Calculated properties

Formula & Symmetry & Functional & Result & measured \\
\hline
NiCu7Y24O48 & P-1 & r²SCAN+U & volumetric mass density 5.49 g/cm³; E_compound − E_competing phases 39 meV atom⁻¹ & - \\
Sc5O2 & C2/c & LDA & volumetric mass density 3.91 g/cm³; E_compound − E_competing phases 58 meV atom⁻¹; DOS at EF 1.11 per eV per atom & - \\
Cu4SrF12 & C2/m & r²SCAN+U & volumetric mass density 4.24 g/cm³; E_compound − E_competing phases 22 meV atom⁻¹ & - \\
hR24-WB3 & - & r2SCAN & volumetric mass density 9.82 g/cm³; E_compound − E_competing phases -23 meV atom⁻¹; cohesive energy 6.95 eV per atom; DOS at EF 0.09 per eV per atom & - \\
AlFe4Ge & P3m1 & r2SCAN & volumetric mass density 7.29 g/cm³; E_compound − E_competing phases 100 meV atom⁻¹; cohesive energy 4.40 eV per atom; DOS at EF 0.84 per eV per atom & - \\
MoNb & Fd-3m & r2SCAN & volumetric mass density 9.42 g/cm³; E_compound − E_competing phases 47 meV atom⁻¹; cohesive energy 6.09 eV per atom; DOS at EF 0.58 per eV per atom & - \\
fcc Rh & - & r2SCAN & volumetric mass density 12.45 g/cm³; E_compound − E_competing phases 1 meV atom⁻¹; cohesive energy 5.42 eV per atom; DOS at EF 1.24 per eV per atom & density 12.4 g/cm³ (cubic), cohesive energy 5.76 eV per atom (heat of sublimation) \\
chalcopyrite SnCdP2 & - & r2SCAN & volumetric mass density 4.77 g/cm³; E_compound − E_competing phases -26 meV atom⁻¹; cohesive energy 2.95 eV per atom & density 4.86 g/cm³ (chalcopyrite, from lattice constants) \\
PtK2Te2 & Immm & r2SCAN & volumetric mass density 5.38 g/cm³; E_compound − E_competing phases -45 meV atom⁻¹; cohesive energy 3.35 eV per atom & - \\
Bi2Se3O9 & Pnma & r2SCAN & volumetric mass density 6.02 g/cm³; E_compound − E_competing phases 28 meV atom⁻¹; cohesive energy 3.72 eV per atom & - \\
Nd2Mn3CuGe4 & P-4m2 & r2SCAN & volumetric mass density 7.19 g/cm³; E_compound − E_competing phases 13 meV atom⁻¹; DOS at EF 0.44 per eV per atom & - \\
Mg2K3Cl7 & I4/mmm & r²SCAN+rVV10 & volumetric mass density 2.25 g/cm³; E_compound − E_competing phases 16 meV atom⁻¹; cohesive energy 3.58 eV per atom & - \\
Be3ZnTe4 & P-43m & r²SCAN+rVV10 & volumetric mass density 5.24 g/cm³; E_compound − E_competing phases 16 meV atom⁻¹; cohesive energy 3.37 eV per atom & - \\
BiAg3Se4 & P2/c & r²SCAN+rVV10 & volumetric mass density 7.37 g/cm³; E_compound − E_competing phases 94 meV atom⁻¹; cohesive energy 2.98 eV per atom & - \\
Al3Gd2Si4 & Cmce & r2SCAN & volumetric mass density 5.10 g/cm³; E_compound − E_competing phases 68 meV atom⁻¹; cohesive energy 4.55 eV per atom; DOS at EF 0.32 per eV per atom & - \\
Rh8PdSr7Te8O48 & C2 & r2SCAN & volumetric mass density 5.58 g/cm³; E_compound − E_competing phases 32 meV atom⁻¹; cohesive energy 4.49 eV per atom & - \\
CoZrSi & Pnma & r2SCAN & volumetric mass density 6.68 g/cm³; E_compound − E_competing phases -37 meV atom⁻¹; cohesive energy 5.84 eV per atom; DOS at EF 0.45 per eV per atom & - \\
SnZn3Na2P4 & Cm & r²SCAN+rVV10 & volumetric mass density 3.99 g/cm³; E_compound − E_competing phases 21 meV atom⁻¹; cohesive energy 2.90 eV per atom & - \\
ZnHg2S3 & Cmc2_1 & r2SCAN & volumetric mass density 6.59 g/cm³; E_compound − E_competing phases 27 meV atom⁻¹; cohesive energy 2.34 eV per atom & - \\
BiGd2O2 & I4/mmm & r2SCAN & volumetric mass density 8.85 g/cm³; E_compound − E_competing phases -93 meV atom⁻¹; cohesive energy 6.06 eV per atom; DOS at EF 0.13 per eV per atom & - \\
MgCaGe & P4/nmm & r2SCAN & volumetric mass density 3.23 g/cm³; E_compound − E_competing phases 23 meV atom⁻¹; cohesive energy 3.20 eV per atom & - \\
MnTmGe & P-62m & r2SCAN & volumetric mass density 8.60 g/cm³; E_compound − E_competing phases 13 meV atom⁻¹; DOS at EF 0.71 per eV per atom & - \\
AlFe3Ge & R-3m & r2SCAN & volumetric mass density 6.48 g/cm³; E_compound − E_competing phases 86 meV atom⁻¹; cohesive energy 4.36 eV per atom; DOS at EF 0.30 per eV per atom & - \\
Zn3Rb2S4 & Ibam & r2SCAN & volumetric mass density 3.80 g/cm³; E_compound − E_competing phases -24 meV atom⁻¹; cohesive energy 3.11 eV per atom & - \\